Computed values

HSEsol run on TiZr2HfN2 (space group Pm) finished: calculated energy gap = 0.00 eV
OFR2 run on GaTa3C2 (space group P63/mmc) finished: calculated energy gap = 0.00 eV
DFT (PBEsol) run on WHfO4 (space group P4/nmm), +2% biaxial strain in (001), no Poisson relaxation finished: calculated energy gap = 0.00 eV
hybrid DFT (HSE06) run on HgBaKSb (space group P42/mmc) finished: calculated energy gap = 0.94 eV